Computed values

## monoclinic Pd3 Pt1 Si8 (space group C2/m)
MACE-MPA-0 (machine-learned potential) results
shear modulus (Hill average): 48.29 GPa
Young's modulus (Hill average): 131.0 GPa
highest zone-centre vibration of the computed cell: 397.9 cm⁻¹
energy of mixing from PtSi2 and PdSi2 in the Pnnm structure: 0.089 meV/atom
Poisson's ratio (Hill average): 0.356
longitudinal speed of sound in a polycrystal: 5.841 km/s

## monoclinic Bi1 Ge1 Pd1 (space group C2/m)
MACE-MPA-0 (machine-learned potential) results
shear modulus (Hill average): 15.33 GPa
Young's modulus (Hill average): 42.60 GPa
Poisson's ratio (Hill average): 0.390
longitudinal speed of sound in a polycrystal: 3.014 km/s
transverse speed of sound in a polycrystal: 1.281 km/s
elastic Debye temperature: 151.6 K

## rhombohedral ordered ZnAl$_{1.5}$Ga$_{0.5}$Se$_4$ (space group R-3m)
MACE-MPA-0+D3(BJ) (machine-learned potential) results
shear modulus (Hill average): 32.23 GPa
Young's modulus (Hill average): 85.18 GPa
highest zone-centre vibration of the computed cell: 364.5 cm⁻¹
energy of mixing from ZnGa2Se4 and ZnAl2Se4 in the Fd-3m structure: -1.277 meV/atom
Poisson's ratio (Hill average): 0.321
longitudinal speed of sound in a polycrystal: 4.876 km/s

## monoclinic Mg6 Se5 Te1 (space group C2/m)
HSE results
shear modulus (Hill average): 42.24 GPa
Young's modulus (Hill average): 103.5 GPa
energy of mixing from MgSe and MgTe in the Fm-3m structure: 17.83 meV/atom
Poisson's ratio (Hill average): 0.225
longitudinal speed of sound in a polycrystal: 5.241 km/s
transverse speed of sound in a polycrystal: 3.124 km/s